Computed values

| compound | symmetry | system | method | remark | result |
|---|---|---|---|---|---|
| the reaction N2O* → NO* + N* on Mo(110) | - | - | harmonic transition-state theory on r2SCAN+rVV10//rev-vdW-DF2 | the same calculation in rev-vdW-DF2 missed its lab check on barriers; it probably has a faster way to split; only an estimate, as no saddle converged; a reactant or product has no intact minimum | log10 of the reverse reaction rate per site in s⁻¹ at unit coverages and 300 °C -11.1 |
| a free-standing (100) film of 6 cation layers cut from θ (C2/m) Al2O3 | - | indexed on a 11.8 × 2.9 × 5.6 Å cell, bare | HSE06 on r2SCAN+rVV10 geometries | not checked against measurements | surface energy σ (mean of both faces) 0.68 J/m2; energy relative to the bulk α (corundum, R-3c) phase 159.2 meV per cation; energy of the crystal that it was cut from relative to the bulk α (corundum, R-3c) phase 44.9 meV per cation; absolute vacuum-level difference between the two surfaces 0.00 eV |
| cubic La3Te4 | I-43d | after r2SCAN structural relaxation | LAK | without dispersion, so weakly bound layers or chains may lie too far apart | ballistic conductance per unit area across the (001) plane 0.250 ×10¹⁵ S/m²; ballistic conductance per unit area across the (110) plane 0.253 ×10¹⁵ S/m²; ballistic conductance per unit area across the (111) plane 0.264 ×10¹⁵ S/m² |
| ClO + O⁺ + 2e⁻ channel in the electron ionization of gas-phase ClO2 | - | - | B2GP-PLYP-D3(BJ)//ωB97X-D3(BJ) | not checked against measurements | reaction threshold energy from thermochemistry at 0 K 16.13 eV |
| the gas-phase dissociation GeCl3(SMe) → GeCl3 + SMe | - | - | PBE0-D3(BJ)//ωB97X-D3(BJ) | not checked against measurements | energy required to break the bond at T = 0 K 2.97 eV |
| free-standing single layer of 1T-PtSe2 with one adsorbed bismuth atom | - | - | rev-vdW-DF2 | such values missed their lab check | donor level (+/0) above Ev 0.27 eV; donor level (+/0) below Ec 1.04 eV; CTL (+1/0) w.r.t. vacuum -5.59 eV; acceptor level (0/-) above Ev 0.88 eV; acceptor level (0/-) below Ec 0.42 eV; CTL (0/-1) w.r.t. vacuum -4.98 eV |
| F-doped ZnO (P63mc, 1.39% of O sites substituted, 5.9×10²⁰ cm⁻³) | - | periodic charge-neutral doping, pristine r2SCAN lattice constants, SOC not included | TASK on r2SCAN geometries | the same calculation in HSE06 missed its lab check | calculated change in the gap between the host-like VBM and CBM on doping -0.045 eV |
| amorphous TiO2 with 4.1 OH per 100 Å² of surface | - | reaction O-H* + Mo(cht)(CO)3 → O-Mo(CO)3(cht·H)* (Mo(cht)(CO)3 = tricarbonyl(cycloheptatriene)molybdenum), 1.46 nm² surface unit cell, gas-phase pressure of 10 Pa | transition-state theory on HSE06-D3(BJ)//r2SCAN+rVV10 | r2SCAN+rVV10 missed its lab check on sticking probabilities; one patch of a glass that a learned potential made | Arrhenius activation energy of the reaction from the adsorbed state at 250 °C 0.86 eV; common logarithm of the forward reaction rate coefficient (per second, from the adsorbed state) at 250 °C 3.5; log10 of the reverse rate constant in s⁻¹ at 250 °C 6.8; log10(forward TOF / s⁻¹) at 250 °C, without the back reaction 0.2 |
| gaseous In(NCO)⁺ | - | doublet, cation of: (isocyanato)indium | ωB97X-D3(BJ) | - | In–N separation 2.653 Å |
| Si28B24N54C8H10 model of amorphous SiBCN with 8 at.% hydrogen | - | one CO molecule, one cell's bottleneck, ring composition 8 Si, 3 B, 11 N, center 2 Å from the nearest unperturbed host atom, shortest guest–host distance 2.20 Å (O–H) | r2SCAN+rVV10 | the glass is a bond-switching model; for the intact gas, which may also react with the glass | hopping distance for the barrier crossing 6.1 Å; maximum net displacement of a glass atom in the jump over the barrier 0.1 Å; single-hop migration barrier from the shallower site (coarser settings) 1.38 eV; activation energy for that single hop out of the deeper well (coarser computational settings) 1.42 eV |
| gaseous ZnH(OEt) | - | name: ethoxohydridozinc | ωB97M-V//ωB97X-D3(BJ) | - | energy change of the cation on relaxation from the neutral geometry -0.30 eV |
| gas-phase dissociation CF2=CFCH=CH2 → C2F3 + C2H3 | - | parent molecule: 1,1,2-trifluoro-1,3-butadiene | PBE0-D3(BJ)//ωB97X-D3(BJ) | not checked against measurements | energy required to break the bond at T = 0 K 5.26 eV |
| cubic Ti3AuH3 | Pm-3n | after r2SCAN structural relaxation | PBEsol + Boltzmann transport with a constant mean free path | the same calculation in r2SCAN missed its lab check | initial slope dρ_H/dB of the ordinary Hall resistivity at 295 K (negative if electron-like) 3.03 ×10⁻¹⁰ m³/C |
| R3m-structured InGaZnO4 with 7.7×10²⁰ Ca atoms per cubic centimeter in place of 6.25% of its Zn atoms | - | crystal with separate Ga and Zn layers, neutral dopants in a periodic supercell, undoped r2SCAN lattice parameters, without SOC | r2SCAN | not checked against measurements | dopant scattering strength for electrons 1.09 eV from the band edge at scattering vector 0.60 Å⁻¹, as rms matrix element times cell volume 27 eV Å³ |
| unsupported 6-cation-layer (001) slab cleaved from ferroelectric o-HfO2 (Pca21) | - | polarization along c, per 26 Å² cell: 2 H2O on each side, 1 H⁺ removed from the positive side and added to the negative side | one-shot HSE06 on r2SCAN+rVV10 orbitals and geometries | not checked against measurements; sensitive to the arrangement of H; the k-mesh can miss a band edge | IP of the P+ surface 6.80 eV; VBM depth below the vacuum level of the negative polar face 6.03 eV; electron affinity of the positive polar surface 1.41 eV; depth of the conduction band minimum below the vacuum level of the negative polar face 0.65 eV; calculated electronic band gap (counting any surface states) 5.38 eV |
| reaction Al(EtCp)Cl* → Al(EtCp)* + Cl* on Al-terminated RuAl(100) | - | - | harmonic transition-state theory on rev-vdW-DF2 | this method missed its lab check on barriers | log10(k1/s⁻¹), forward step, T = 200 °C 9.0; log10(k1/s⁻¹), forward step, T = 300 °C 9.7; log10(k1/s⁻¹), forward step, T = 400 °C 10.1 |
| homogeneous gas-phase protolytic reaction between GeH4 and HI producing GeH3I and H2 | - | - | PW6B95-D3(BJ)//ωB97X-D3(BJ) | - | ΔrH(298 K) -65.9 kJ mol⁻¹ |
| 4H-silicon carbide | - | point defect Mo_C, 4H structure, 1×10²⁰ neutral defects per cm³, molybdenum relaxed away from the hexagonal carbon site, resembling an interstitial-vacancy complex | PBEsol (partly with r2SCAN force constants) + T-matrix and Boltzmann transport | the same calculation in r2SCAN missed its lab check; from a small supercell, whose images affect the defect strongly | mean phonon scattering rate at 2 THz due solely to defect-induced IFC changes 0.38 ns⁻¹; mean phonon scattering rate at 3 THz due solely to defect-induced IFC changes 2.0 ns⁻¹; mean phonon scattering rate at 4 THz due solely to defect-induced IFC changes 7.4 ns⁻¹; mean phonon scattering rate at 6 THz due solely to defect-induced IFC changes 82 ns⁻¹; mean phonon scattering rate at 8 THz due solely to defect-induced IFC changes 190 ns⁻¹; mean phonon scattering rate at 12 THz due solely to defect-induced IFC changes 160 ns⁻¹ |
| amorphous phase of InGaZnO4 (3 K/ps quench) | - | In atom (bonded to 6 O; 3.99 Å from the defect) at interstitial H (charge -1; as H on metal; nearest metals Zn at 1.5 Å, Ga at 2.5 Å, Ga at 2.7 Å, In at 2.9 Å and Ga at 3.0 Å) | r2SCAN | such values missed their lab check, which had only other elements; a learned potential made the glass; usually not the lowest form at this charge; includes a lasting rearrangement of the glass | ¹¹⁵In NMR quadrupolar coupling parameter C_Q 161 MHz; electric field gradient asymmetry parameter 0.53 |
| the reaction SiC* → C* + Si* on Ru(10-15) | - | - | optB88-vdW//rev-vdW-DF2 | the same calculation in rev-vdW-DF2 missed its lab check | Ea from the adsorbed reactant 0.13 eV |
| Ba-doped antipolar orthorhombic Pbca ZrO2 with 3.12% Ba on the cation sites and 1.56% charge-compensating O vacancies on the O sites | - | epitaxial constraint: polar phase (111), biaxial strain +2%, orientation of lowest energy for this phase, 1 SQS, Zr31BaO63 | r2SCAN | not checked against measurements | energy referenced to the polar Pca21 film 1.9 meV per formula unit |
| the reaction CH2CCH* → CHCCH* + H* on Rh(211) | - | - | harmonic transition-state theory on RPBE//rev-vdW-DF2 | - | log10(k1/s⁻¹), forward step, T = 200 °C 8.3; log10(k1/s⁻¹), forward step, T = 300 °C 9.2; log10(k1/s⁻¹), forward step, T = 400 °C 9.8; log10 of the reverse reaction rate per site in s⁻¹ at unit coverages and 300 °C 6.8 |
| gas-phase dissociative ionization e⁻ + SiF3(dmp) → SiF3 + dmp⁺ (rearranged) + 2 e⁻ | - | dmp: 3-dimethylaminopropyl | B2GP-PLYP-D3(BJ)//ωB97X-D3(BJ) | not checked against measurements | reaction threshold energy from thermochemistry at 0 K 9.22 eV |
| activated complex in the gas-phase protolytic reaction between MoO2F2 and CH3OH that yields MoO2(CH3O)F and HF | - | on the singlet potential energy surface | ωB97X-D3(BJ) | - | length of the breaking Mo–F bond 2.23 Å; breaking-bond Mo-F MBO 0.36; length of the breaking H–O bond 1.24 Å; breaking-bond H-O MBO 0.40; Mo···O separation in the nascent bond 2.01 Å; Mayer's bond order for the nascent molybdenum-oxygen bond 0.60 |